* (111)-oriented CoSi2 with a bare surface ending in the atomic planes Si, Co, Si, surface Si atom (bonded to 3 Co and 3 Si, and to O of the adsorbate; level with the adsorbate-free surface's top heavy atom) beside intact adsorbed AlMe2(OiPr), surface concentration Γ = 0.91 nm⁻²: r²SCAN+rVV10 (remark: at best metastable, as a reacted form is lower) shortest Si–Co bond 2.27 Å, max. Si-Co bond distance 2.30 Å, shortest Si-Si bond distance 2.58 Å, d_max(Si–Si) 2.60 Å, Si–O bond length to the adsorbate 1.73 Å